compound  symmetry  system  method  partial charge on boron from Bader analysis [e]  volume of the B atom's Bader basin [Å3]
VSi2 (vanadium disilicide)  P6_222  B trapped at a vacancy of V, B next to 4 Si and 3 V  r2SCAN  -2.42  13.8